{"formula": "cubic Zn4Be3Si3O13", "sg": "No. 218", "xc": "r²SCAN", "net spin moment [μB per atom]": 0.0}
{"formula": "trigonal Mg4NiO6", "sg": "No. 151", "case": "temperature: 300", "xc": "Boltzmann equation in PET-OMat, on a structure that the potential relaxed and DFT didn't", "directionally averaged lattice contribution to the thermal conductivity at room temperature (MLFF + BTE) [W/m·K]": 5.03, "highest principal lattice thermal conductivity at room temperature from the Peierls–Boltzmann equation with a machine-learned force field [W/m·K]": 5.37, "Boltzmann-transport lattice thermal conductivity κ_l along the poorest-conducting direction at room temperature from a machine-learned force field [W/m·K]": 4.36, "max/min LTC anisotropy at room temperature (MLIP-BTE)": 1.23, "direction-averaged LTC in the isotopically pure limit at room temperature (MLP-based phonon BTE) [W/m·K]": 5.10, "average phonon linewidth-to-frequency ratio at room temperature from the Boltzmann transport equation with a machine-learned interatomic potential [%]": 1.54}